Simulation summary

compound, case, functional, remark, frozen-atom removal energy (to take neutral SiH2 far away with every atom frozen) [eV]
"Si(111), with one H on each top Si atom, then modified (added H: 10.4 per nm²)", "recoil ejection of SiH2 from the surface, kick along the outward normal to the group SiH2 as a whole, which has 2 Si-Si bonds to the surface and whose Si lies 1.48 Å below the highest atom, 1.15 nm² cell at 0 K", r²SCAN+rVV10 on r²SCAN geometries, the same calculation in r2SCAN missed its lab check on differences between elements' cohesive energies, 5.50